Calculated properties

Formula & Symmetry & System & Method & Remark & Result \\
\hline
CsGaPH & P3m1 & - & r2SCAN & - & lowest zone-center optical phonon frequency (negative if imaginary) 71.75 cm⁻¹; average ε∞ 6.258; directionally averaged long-wavelength refractive index 2.502 \\
LiMgPtBi & No. 216 & - & HSE06 & - & lowest zone-center optical phonon frequency (negative if imaginary) 75.14 cm⁻¹ \\
Mg2PN3 & No. 36 & - & N12 & - & lowest zone-center optical phonon frequency (negative if imaginary) 238.6 cm⁻¹; average ε∞ 4.058; directionally averaged long-wavelength refractive index 2.014 \\
ScRh2Ni & P4/mmm & - & BEEF-vdW & - & lowest zone-center optical phonon frequency (negative if imaginary) 144.2 cm⁻¹ \\
Pb4SnSTe4 & No. 166 & -1% equibiaxial strain in (10-10) & r2SCAN & - & lowest zone-center optical phonon frequency (negative if imaginary) -25.09 cm⁻¹ \\
AgCu6Si & P-6m2 & - & PET-MAD-S 1.6 (machine-learned potential) & - & lowest zone-center optical phonon frequency (negative if imaginary) 71.29 cm⁻¹ \\
SeO2 & Pmc21 & +1% uniaxial strain along [010] & rVV10 & doubtful: it relaxed to a cell whose proportions differ from the given one's by over 8% & lowest zone-center optical phonon frequency (negative if imaginary) 28.83 cm⁻¹ \\
FePtNi10 & No. 12 & -0.8% uniaxial deformation along [010] & EAM (force field) & - & lowest zone-center optical phonon frequency (negative if imaginary) 85.07 cm⁻¹ \\
Nb4Au & No. 87 & - & PBEsol & - & lowest zone-center optical phonon frequency (negative if imaginary) 109.6 cm⁻¹ \\
Rb3YBr6 & No. 148 & - & PBEsol & - & lowest zone-center optical phonon frequency (negative if imaginary) 35.92 cm⁻¹; average ε∞ 2.772; directionally averaged long-wavelength refractive index 1.665; optical anisotropy Δn (ne − no) 0.019 \\
MgCu2SiSe4 & No. 121 & - & PBEsol & - & lowest zone-center optical phonon frequency (negative if imaginary) 53.52 cm⁻¹ \\
BaTa2F6 & No. 162 & - & SevenNet-l3i5 (machine-learned potential) & - & lowest zone-center optical phonon frequency (negative if imaginary) 72.72 cm⁻¹ \\
Co2PtNiAlSi & No. 24 & -0.5% equibiaxial strain in (100) & r2SCAN & - & lowest zone-center optical phonon frequency (negative if imaginary) 94.39 cm⁻¹ \\
YHfPt4Zn2 & No. 187 & - & PBEsol & - & lowest zone-center optical phonon frequency (negative if imaginary) 59.05 cm⁻¹; phonon-limited basal-plane resistivity at 300 K 17.55 micro-ohm cm; phonon resistivity ρph parallel to c at T = 300 K 24.56 micro-ohm cm; λep 0.287; average distance an electron travels between collisions at 300 K 8.689 nm \\
SrZrPd2 & No. 123 & -0.5% equibiaxial strain in (001) & rev-vdW-DF2 & - & lowest zone-center optical phonon frequency (negative if imaginary) 67.94 cm⁻¹ \\
Mg2HgGe & No. 225 & - & vdW-DF2 & - & lowest zone-center optical phonon frequency (negative if imaginary) 63.04 cm⁻¹ \\
Ge3Si7 & No. 44 & - & Tersoff (force field) & - & lowest zone-center optical phonon frequency (negative if imaginary) 104.3 cm⁻¹ \\
LaAuO3 & No. 167 & - & SevenNet-l3i5 (machine-learned potential) & - & lowest zone-center optical phonon frequency (negative if imaginary) -223.8 cm⁻¹ \\
CoPt2 & Immm & - & HSE06 & doubtful: the run may have ended in a false, metastable or unconverged electronic or spin state & lowest zone-center optical phonon frequency (negative if imaginary) 93.30 cm⁻¹ \\
HfTa5C6 & P-3m1 & - & PET-OMat-S (machine-learned potential) & - & lowest zone-center optical phonon frequency (negative if imaginary) 71.98 cm⁻¹ \\
HfPt5 & No. 65 & - & HSE06 & - & lowest zone-center optical phonon frequency (negative if imaginary) 95.60 cm⁻¹ \\
Pb3SnO6 & No. 148 & pressure: 1.5 GPa & PET-OMat-S (machine-learned potential) & - & lowest zone-center optical phonon frequency (negative if imaginary) 50.90 cm⁻¹ \\
Nb2IrPt5 & No. 139 & -3% uniaxial deformation along [100] & HSE12s & - & lowest zone-center optical phonon frequency (negative if imaginary) 58.34 cm⁻¹ \\
TaVAl2 & No. 123 & - & MACE-MPA-0 (machine-learned potential) & - & lowest zone-center optical phonon frequency (negative if imaginary) 109.4 cm⁻¹ \\